Crystal, Space group, Case, Method, Calculated Eg [eV], experiment
lead telluride, I4/mmm, -, HSE06, 0.42, "PbTe (cubic, Fm-3m): band gap 0.29 eV (300 K)"
WGe, P4/nmm, -, rVV10, 0.00, -
CuAgAs2N4, I-4, -, HSE06, 1.41, -
ordered Hf0.25Zr0.75O2, C222, lattice fixed to that of HfTi3O8, r2SCAN, 4.72, -
LaAlO, P4/nmm, -, HSE06, 0.00, -
rubidium oxide, R-3m, -, HSE06, 1.28, -
Na2ZnTiTe4, I-4, -, B3LYP, 2.04, -
Sc8In2AlGa, Imm2, -, HSE06, 0.00, -
Co2PdSi2, P4/mbm, -, r2SCAN, 0.00, -
BaBiSe2F, P4/nmm, "+1.5% uniaxial strain along [110], other dimensions held", HSE06, 1.11, -
ordered TlBr0.8I0.2, C2/m, "ε_biax = +3% in the (001) plane, all other strains zero", GW (G₀W₀@PBEsol), 3.25, -
Nb4SiC5, R3m, lattice fixed to that of Ge4SiC5, r2SCAN+rVV10, 0.00, -
stillwellite-type lead borophosphate, -, -, B3PW91, 6.41, -
CdGd3O, R-3m, uniaxial strain ∥ [0001]: -3%, HISS, 0.00, -
CsPbBr3, R-3c, -, GW (G₀W₀@PBE), 3.14, -
zinc metastannate, R32, lattice fixed to that of ZnPbO3, r2SCAN+rVV10, 1.52, ZnSnO3 (phase not stated): band gap 3.5 eV (1e+20 carriers per cm³)
HfZrSbAs, P-6m2, -, HSE06, 0.00, -
LaSn2BiO6, R-3, on the lattice of LaSn2TaO6, PBE0@PBE, 3.10, -
PbMgSe2, Amm2, -, GW (G₀W₀@r2SCAN), 1.38, -
Cs4RbAuO2Te, P4/mmm, -, PBEsol, 1.19, -
Ba2NiPtS6, P3m1, -, PBEsol+DMFT, 0.26, -
discandium carbide, P-3m1, "(0001) biaxial strain, ε = -0.75%", HSEsol, 0.00, -
HfPdAu6, C2, -, MS1, 0.00, -
SiW2AlC2, P63/mmc, -, TM, 0.00, -
germanium selenide, P63/mmc, "ε_biax = +2.4% in the (10-10) plane, all other strains zero", HISS, 0.00, "unstrained GeSe (orthorhombic, Pnma): band gap 1.16 eV"
Cu2NiSn, P4/mmm, "-4.5% [110] uniaxial strain, lateral dimensions fixed", WC, 0.00, -
Na2PtC6N6, P-31m, "+1.5% biaxial strain in the (0001) plane, other dimensions held", SCAN, 6.17, -
PbMn2Cl6, P-31m, "+2% [0001] uniaxial strain, lateral dimensions fixed", PBEsol+DMFT, 4.13, -
AgZnNbO4, I-4, "(001) biaxial strain, ε = +1.5%", HSE06, 3.71, -
Ti5MoCu2, I4/mmm, -, r2SCAN, 0.00, -
LaHfPO6, P312, -, HSE06, 5.08, -
Ca6Al2O, Fm-3m, on the lattice of Ca6In2O, HISS, 0.00, -